Calculations on Y3NiPt2 (P21/m) with r2SCAN meta-GGA (remark: metallic, and in good metals electrons carry most of the heat) yield a K/G of 3.36, a P-wave velocity VP of 3.87 km s⁻¹, a S-wave velocity VS of 1.79 km s⁻¹, an average speed of sound of 2.01 km s⁻¹, a Debye temp. of 216 K and a minimum lattice thermal conductivity κ_min of 0.54 W/m·K.
With r2SCAN meta-GGA, we obtain for Pt5Cu3 (R-3m, #166) (remark: metallic, and in good metals electrons carry most of the heat) a K/G of 2.68, a P-wave velocity VP of 4.50 km s⁻¹, a S-wave velocity VS of 2.25 km s⁻¹, an average speed of sound of 2.52 km s⁻¹, a Debye temp. of 311 K and a minimum lattice thermal conductivity κ_min of 0.86 W/m·K.
With r2SCAN+rVV10, we obtain for AgSeS2O8 (C2/m, #12) a K/G of 2.15, a P-wave velocity VP of 3.70 km s⁻¹, a S-wave velocity VS of 1.98 km s⁻¹, an average speed of sound of 2.21 km s⁻¹, a Debye temp. of 277 K and a minimum lattice thermal conductivity κ_min of 0.75 W/m·K.
With r2SCAN meta-GGA, we obtain for YBiO4 (P2/c, #13) a K/G of 3.15, a P-wave velocity VP of 5.00 km s⁻¹, a S-wave velocity VS of 2.36 km s⁻¹, an average speed of sound of 2.66 km s⁻¹, a Debye temp. of 336 K and a minimum lattice thermal conductivity κ_min of 0.97 W/m·K.
Calculations on MnGaAlSe4 (I-4) with r2SCAN+rVV10 yield a K/G of 1.92, a P-wave velocity VP of 3.95 km s⁻¹, a S-wave velocity VS of 2.19 km s⁻¹, an average speed of sound of 2.44 km s⁻¹, a Debye temp. of 249 K and a minimum lattice thermal conductivity κ_min of 0.55 W/m·K.
With r2SCAN meta-GGA, we obtain for Mn2TiSe4 (Cm, #8) a K/G of 1.85, a P-wave velocity VP of 4.09 km s⁻¹, a S-wave velocity VS of 2.29 km s⁻¹, an average speed of sound of 2.55 km s⁻¹, a Debye temp. of 275 K and a minimum lattice thermal conductivity κ_min of 0.63 W/m·K.
With r2SCAN+rVV10, we obtain for LiSrSb (Pnma, #62) a K/G of 1.27, a P-wave velocity VP of 4.16 km s⁻¹, a S-wave velocity VS of 2.58 km s⁻¹, an average speed of sound of 2.84 km s⁻¹, a Debye temp. of 282 K and a minimum lattice thermal conductivity κ_min of 0.57 W/m·K.
With r2SCAN meta-GGA, we obtain for HfTiZn17 (R3m, #160) (remark: metallic, and in good metals electrons carry most of the heat) a K/G of 1.65, a P-wave velocity VP of 4.85 km s⁻¹, a S-wave velocity VS of 2.80 km s⁻¹, an average speed of sound of 3.11 km s⁻¹, a Debye temp. of 380 K and a minimum lattice thermal conductivity κ_min of 0.98 W/m·K.